platinum dialuminide [#225], vacancy-assisted Cu migration, on Al's site, paired with a vacancy of Al, rich limits set by the pure elements or spontaneous vacancies, ignoring other compounds
functional: RPBE on r²SCAN geometries
remark: the same calculation in r2SCAN missed its lab check; diffusion in real samples may be far faster
E_a for diffusion, equilibrium c_v, Pt-rich: 1.63 eV
E_a for diffusion, equilibrium c_v, Al-rich: 2.95 eV

amorphous 2:1:3 indium-gallium-zinc oxide, O atom (neighbours Zn at 1.92 Å (which has 4 O), Zn at 1.97 Å (4 O), In at 2.19 Å (5 O), In at 2.20 Å (6 O); 2.67 Å from the defect) at an O vacancy holding one H (charge +1; as H on metal; the missing O was bonded to 2 In and 2 Zn; nearest metals Zn at 2.0 Å, In at 2.1 Å, In at 2.4 Å, Zn at 2.5 Å and Zn at 3.5 Å)
functional: LAK on r²SCAN geometries
remark: such values missed their lab check; a learned potential made the glass; the sign means little, as η is near 1
C_Q (e²qQ/h) of ¹⁷O: -1.37 MHz
η (EFG): 0.96

α-cristobalite SiO2(101) with a single-silanol density of 4.9 nm⁻², band of the Si-O stretch of OH bonded to Ru and Si (one mode per cell) at the reacting site after the step O-H* + Ru(EtCp)(dmpd) → O-Ru(dmpd)* + EtCpH (dmpd = 2,4-dimethylpentadienyl), 1.6 nm² cell
functional: DFT-PBEsol
remark: not checked against measurements; the product may have lower forms; rough, from few k-points
in-plane IR intensity per cell (x + y): 130 km/mol

m-zirconium oxide, Cl incorporated on the O sublattice neighboring Ga incorporated on the Zr sublattice, charge -1, spin 1/2, on the O site with 3 Zr at a mean 2.09 Å, about C1 symmetry, nucleus: Cl with 1 Ga at 2.34 Å and 2 Zr at 2.51 to 2.54 Å, part of the defect, 2.51 Å from the atom with the most spin
functional: DFT-HSE06
remark: this charge is never the stable one; the isotropic part lacks core polarization; in a test radical the isotropic part was over 25% off the all-electron value
³⁵Cl principal hyperfine coupling constant of smallest magnitude: -0.23 MHz
intermediate-magnitude principal value of the ³⁵Cl hyperfine tensor: -1.44 MHz
³⁵Cl principal hyperfine coupling constant of largest magnitude: -1.84 MHz

corundum (aluminium oxide), La incorporated on the Al sublattice neighboring Y incorporated on the Al sublattice, in its lowest form at each charge
functional: DFT-r2SCAN
remark: not checked against measurements
trace of the relaxation volume tensor for q = +1, E_F at the VBM: 29.9 Å3
relaxation volume in charge state +1 with the Fermi level at the conduction band minimum: 37.9 Å3

monoclinic hafnium dioxide [#14], interstitial P, charge +3
functional: DFT-r2SCAN
interatomic distance r(P–O) to the 4th closest O atom: 2.51 Å
P–O stretching force constant for the 4th nearest O atom: -0.7 eV/Å²

single cobalt adatom at an A-type step, with its square microfacet, on Pt(111)
functional: DFT-PBEsol
relative energy of the lower-edge step site (terrace = 0): -1.086 eV

hydroxylated TiO2 (anatase) (001), 4.7 terminal OH/nm^2, reaction O-H* + O-Ti(OEt)3* → (O)2Ti(OEt)2* + EtOH (later ligand exchange; following O-H* + Ti(OEt)4 → O-Ti(OEt)3* + EtOH; the grafted Ti is bonded to one O and one OH of the surface), 1.28 nm² cell
functional: RPBE//r²SCAN+rVV10
remark: not checked against measurements
energy of reaction to the separated products: -0.48 eV
best-site reaction energy, products separated: -0.57 eV
energy of reaction to the adsorbed products (desorption not included): -0.31 eV
desorption energy of the gas-phase product: -0.17 eV

post-reaction complex of the ligand exchange RuCl2(CO)3 + Zn(C2H5)2 → Ru(C2H5)Cl(CO)3 + Zn(C2H5)Cl in the gas phase, singlet
functional: PBE0-D3(BJ)//ωB97X-D3(BJ)
remark: not checked against measurements
relative enthalpy ΔH at 298 K (isolated reactants taken as zero): -213.8 kJ/mol

amorphous 4:1:1 indium-gallium-zinc oxide, H atom (neighbours Zn at 1.67 Å (which has 3 O), In at 2.14 Å (5 O); nearest O at 2.39 and 2.71 Å) at an O vacancy with one H 2.0 Å away (charge 0; as H on metal; the missing O was bonded to 3 In and 1 Zn; the metals nearest to the vacant site are In at 1.9 Å, Ga at 1.9 Å, In at 2.5 Å, In at 3.0 Å and Zn at 3.0 Å)
functional: HSE06 on r²SCAN geometries
remark: not checked against measurements; a learned potential made the glass; the structure isn't a minimum in HSE06; it may ionize in a larger cell; this form is never the stable one in HSE06
Fermi contact term of the ¹H hyperfine interaction: 85 MHz
¹H HFCC (smallest-magnitude principal component): 81.0 MHz
intermediate-magnitude principal value of the ¹H hyperfine tensor: 82.0 MHz
largest-magnitude principal value of the ¹H hyperfine tensor: 90.0 MHz

diamond cubic Si [Fd-3m], Pt on Si's site next to interstitial Na, in its lowest form at each charge
functional: DFT-r2SCAN
remark: the spin is unsure
P_min (q = +1, E_F at VBM), lowest principal value of the elastic dipole tensor P_ij (P > 0 for expansion): 3.7 eV
elastic dipole tensor, middle principal component, q = +1, E_F at VBM, positive if the defect expands the lattice: 4.0 eV
largest principal value of the elastic dipole tensor in charge state +1 with the Fermi level at the VBM (positive for lattice expansion): 16.2 eV

reaction NiCp(NO)* → Ni(cyclo[CCHCHCHCH])(NO)* + H* on Ni/Si-terminated NiSi(010) (axes b < a < c)
functional: harmonic transition-state theory on r²SCAN+rVV10//rev-vdW-DF2
remark: the same calculation in rev-vdW-DF2 missed its lab check on barriers; an adsorbate's ring lies on the surface, and has nearly left its metal
log10 k_b (s⁻¹ per site, unit coverages) at 300 °C: -1.5

NH3 on Mo(321) with 2.7 preadsorbed CH2CHCH2 per nm², 1.11 nm² cell
functional: RPBE//rev-vdW-DF2
remark: the same calculation in rev-vdW-DF2 missed its lab check on clean surfaces
adsorption energy (negative values indicate binding): -0.32 eV
ΔE_ads relative to the clean surface (positive = weaker adsorption): 0.45 eV

Ge on Ta's site in amorphous Ta75Si25, mean over sites
functional: RPBE on r²SCAN geometries
remark: not checked against measurements; a learned potential made the glass
substitution energy with bulk Ge and bulk Ta as reference states: 0.45 eV

a shorted capacitor of polar (Pca21) ZrO2 (001) between Mo(110) electrodes, 8 cation planes thick, bcc Mo strained to fit the film, abrupt single-domain model, polarization counted from cubic fluorite, with 1/2 H added for each outermost cation at its top interface
functional: LDA on r²SCAN+rVV10 geometries
remark: not checked against measurements; such voltages were far off in lab checks, mostly with the wrong sign
built-in potential difference at zero D field (electron SBH, top minus bottom): 0.03 V

P21/c monoclinic phase of ZrO2 with La dopants on 9.38% of cation sites and V co-dopants on 9.38%, stress-free, one quasi-random Zr26La3V3O64 cell
functional: DFT-HSE06
remark: not checked against measurements
average ion-clamped dielectric constant ε_∞: 4.62

reaction H2* → 2 H* on Si-terminated IrSi(011) (axes b < a < c) precovered with 7.6 Si per nm², 1.57 nm² cell
functional: r²SCAN+rVV10//rev-vdW-DF2
remark: not checked against measurements
reaction energy with each species adsorbed separately: -1.23 eV

transfer of one bromine atom from ScBr3* to the surface, leaving ScBr2*, on Al/Sc-terminated Al3Sc(111) at an initial coverage of 16.4 Al* per nm², 1.16 nm² cell
functional: rev-vdW-DF2
remark: this method missed its lab check on clean surfaces' barriers; the barrier may be too high, as the path starts above the reactants' lowest state
apparent activation barrier, referenced to the gas-phase reactant: -1.89 eV
TS energy shift, covered minus clean surface, gas-referenced: 0.53 eV

MgZnO2 in space group Pmc2₁ with 3.12% Sb substitution on the Zn sublattice, 6.6×10²⁰ cm⁻³, ordered alloy, periodic array of neutral dopants, at the undoped r2SCAN lattice, site symmetry m, no spin-orbit coupling
functional: DFT-r2SCAN
remark: not checked against measurements; another form is close in energy, and other methods may prefer it
shift caused by doping in the lowest of the levels split from the top of the valence band: -0.079 eV
spectral weight of the lowest sublevel of the split valence band edge: 33 %
shift of the second-lowest VBM sublevel (doped − undoped): 0.029 eV
share of the valence-band-edge spectral weight in the second-lowest split level: 58 %

P_Ta in a-Ni50Ta50, mean over sites
functional: DFT-r2SCAN
remark: not checked against measurements; a learned potential made the glass; only 2 sites gave a value
substitution energy with bulk P and bulk Ta as reference states: -1.32 eV

amorphous In-Ga-Zn oxide (In:Ga:Zn = 1:4:1), O atom (neighbours Ga at 1.86 Å (which has 5 O), Ga at 1.86 Å (3 O); 3.15 Å from the defect) at an O vacancy (charge 0; the missing O was bonded to 3 Ga; nearest metals Ga at 1.5 Å, Ga at 1.7 Å, Ga at 2.5 Å, Ga at 3.3 Å and Ga at 3.5 Å), 1 eV broadening, energy scale calibrated to ZnO's measured peak
functional: r²SCAN with half a core hole
remark: such values missed their lab check; a learned potential made the glass
oxygen K-edge photoabsorption onset (defined by σ reaching 0.25 Mb): 531.69 eV
center of mass of the O K-edge XAS spectrum between 528 and 548 eV: 538.68 eV
X-ray absorption peak energy E_p (O K edge, 1st of 4 peaks): 534.6 eV
absorption peak position E_peak at the O K edge (peak 2 of 4): 536.7 eV
O K-edge XAS peak energy E_peak (3rd of 4): 542.3 eV
energy position of peak 4 of 4 in the O K-edge X-ray absorption near-edge structure: 544.5 eV

gas-phase reaction NiHCl + H2 → NiH2 + HCl
functional: collision-limit rate theory on ωB97M-V//ωB97X-D3(BJ)
remark: this method missed its lab check on rates; no saddle was found, and the real rate may be far lower; a ground state's spin is unsure; one step's saddle wasn't found in DFT
decadic logarithm of an upper limit on the probability that a collision results in reaction at 100 °C in the high-pressure limit: -18.8
decadic logarithm of an upper limit on the probability that a collision results in reaction at 200 °C in the high-pressure limit: -14.8
decadic logarithm of an upper limit on the probability that a collision results in reaction at 300 °C in the high-pressure limit: -12.3
decadic logarithm of an upper limit on the probability that a collision results in reaction at 400 °C in the high-pressure limit: -10.5

wurtzite AlN [P63mc], Ge on Al's site next to S on N's site, charge -1, spin 1/2, about Cs symmetry, nucleus: N with 4 Al at 1.81 to 2.03 Å, 2.57 Å from the atom with the most spin
functional: r²SCAN on HSE06 geometries
¹⁴N NQCC: -0.96 MHz
N↑ − N↓ in the atom's Voronoi cell: 0.024 electrons

CH3CH(CH3)CH3 on the θ-CuAl2(101) surface terminated by Al and Cu
functional: r²SCAN+rVV10//rev-vdW-DF2
remark: the same calculation in rev-vdW-DF2 missed its lab check
adsorption energy (negative values indicate binding): -0.34 eV
E_f (vs. CH4(g), H2(g)): 1.81 eV